CaF2-type cobalt disilicide; DFT (LDA); average DOS within approximately ±0.2 eV of the Fermi level 0.342 states/eV per atom; mean carrier speed at the Fermi energy 7.450 10⁵ m/s
monoclinic ZnWO₄ (zinc tungstate) (space group C2/c, No. 15), isolated sheet, 2 layers; DFT (LDA); computed minimum direct band gap 3.351 eV
orthorhombic SnSiO₄ (space group Cmmm, No. 65), neutral silicon vacancy (VSi), 24-atom cell, from the pure elements; MACE-MPA-0 (machine-learned potential); defect formation enthalpy ΔHf 12.9 eV
Ni2Cu3 (space group I4/mmm), (110) surface, 5.3 Å film; DFT (r2SCAN); magnetic moment per atom 0.2 μB per atom
SiC (space group P3m1), N substituting for C (site 1 of 5), 1 in 20; SevenNet-l3i5 (machine-learned potential); substitutional energy -1.0 eV
wurtzite gallium(III) arsenide, (112̄0) surface, 8.1 Å film; PBE+D3(BJ); E_vac − E_CBM 3.7 eV [experiment: GaAs (F-43m): electron affinity = 4.07 eV (p-type)]
orthorhombic InGaN₂ (space group Pmc2₁, No. 26), neutral gallium vacancy (VGa), 32-atom cell; RPBE; total magnetization of the cell 3 μ_B; largest single-site spin moment (m_max) 0.587 μ_B
HfTaMoNb2C5 (space group Imm2); DFT-PBE; heat of formation -0.6 eV/atom